First-principles data

SiMeCl3 adsorbed on bare TiN(100), coverage 0.86 per nm², intact
functional: r2SCAN+rVV10
remark: at best metastable, as a reacted form is lower in r2SCAN+rVV10
shortest Cl_ads–Ti_surf bond distance: 2.52 Å
shortest Si_ads–N_surf bond distance: 1.72 Å
largest Si-Cl bond length change, adsorbed minus free molecule: 0.306 Å
largest Si-C bond length change, adsorbed minus free molecule: 0.042 Å
largest C-H bond length change, adsorbed minus free molecule: 0.002 Å

MoCl<sub>5</sub> adsorbate on a clean TiO<sub>2</sub>(101) substrate (anatase phase), coverage 0.86 per nm², intact
functional: r2SCAN+rVV10
shortest Cl_ads–Ti_surf bond distance: 2.50 Å
shortest Mo_ads–O_surf bond distance: 1.81 Å
largest Mo-Cl bond length change, adsorbed minus free molecule: 0.358 Å

atomic chlorine on the bare Ti(0001) surface, coverage 0.84 per nm²
functional: vdW-DF2
shortest Cl_ads–Ti_surf bond distance: 2.57 Å